DFT results

At the MS0 level, ZrW₂O₈ [C2/c] shows an orientationally averaged effective hole mass (harmonic average) of 2.491 m_0 and a median photon energy hν for optical transitions of 7.204 eV.
At the DFT (PBEsol) level, Cu₄Mg₂SiGeSe₇S [Pm] shows an orientationally averaged effective hole mass (harmonic average) of 0.250 m_0 and an E_mix (ref. Cu₄Mg₂SiGeS₈ and Cu₄Mg₂SiGeSe₈, both Amm2) of 0.393 meV atom⁻¹.